Calculated properties

Task: estimate the PBE result for LuYIn2 [Fm-3m].
Answer: calculated energy gap 0.00 eV

Q: What does r2SCAN give for TaZnN2 [No. 187]?
A: The D(E) averaged from about 0.2 eV below to about 0.2 eV above E_F is 0.454 states/eV per atom and the mean carrier speed at the Fermi energy is 3.407 10⁵ m/s.

Task: estimate the PBEsol result for AgInSn [P3m1].
Answer: enthalpy of formation 0.03 eV per atom

As measured, LaVO3 (phase not stated) has an ordered moment of 1.3 μB (for V, C-type antiferromagnetic phase, approximate).
Task: estimate the WC result for LaVO3 (lanthanum vanadite) [No. 221] (remark: not the ground state; doubtful).
Answer: maximum spin magnetic moment on a single atom 0.443 μB

In experiments on unstrained Ta2O5 (phase not stated), the band gap is 4.0 eV.
Q: What does PBE give for Ta2O5 [Pbam] (+3.38% shear strain between [010] and [100])?
A: The calculated energy gap is 2.97 eV.

Q: What does HSE06@PBE give for B5NP4 [No. 8] (uniaxial [010] strain of -3%)?
A: The calculated smallest direct gap is 1.854 eV.

Task: estimate the PBEsol result for TaNbLi2O6 [No. 148] (R-3 atomic arrangement with 100% mixed pairs) (remark: doubtful: it includes the strain energy of another functional's geometry).
Answer: enthalpy of formation -2.70 eV per atom

Task: estimate the r2SCAN result for LiNiSe2S2 [No. 10].
Answer: D(E) averaged from about 0.2 eV below to about 0.2 eV above E_F 0.524 states/eV per atom

Task: estimate the rev-vdW-DF2 result for Ge2InGaTe5 [No. 156] (biaxially strained by -1% in the (0001) plane).
Answer: V/N 28.0 Å³ per atom

Task: estimate the PET-OMat-S (machine-learned potential) result for pyrite-type copper disulfide (uniaxial [111] strain of -3%).
Answer: E(ε) − E(0) 4.542 meV atom⁻¹ and tension-positive uniaxial stress -2.916 GPa

Task: estimate the PBE result for Zn3Sn3As4 [No. 111] (under an applied pressure of 0.5 GPa) (remark: doubtful).
Answer: D(E) averaged from about 0.2 eV below to about 0.2 eV above E_F 0.248 states/eV per atom

Task: estimate the PBEsol+D3(BJ) result for TeBr2 [P42/mnm] (at 2 GPa).
Answer: electron effective mass 0.32 mₑ

Q: What does PBE+U give for V2YSrO6 [No. 31]?
A: The enthalpy of formation is -3.07 eV per atom.

Q: What does rSCAN give for Cu2AgSn [Fm-3m] (on the lattice of Cu2NiSn)?
A: The D(E) averaged from about 0.2 eV below to about 0.2 eV above E_F is 0.183 states/eV per atom and the mean carrier speed at the Fermi energy is 13.98 10⁵ m/s.

Q: What does PBE+D3(BJ) give for Mo2WTaSe8 [No. 8] (uniaxial [001] strain of +1.5%)?
A: The longest Mo bond length in the first coordination shell is 2.556 Å and the mean strain normal to the load axis is -0.261 %.

Task: estimate the LDA result for ZrGeO4 (zirconium germanate) [No. 88] (remark: doubtful).
Answer: reciprocal of the direction-averaged inverse hole effective mass 1.458 mₑ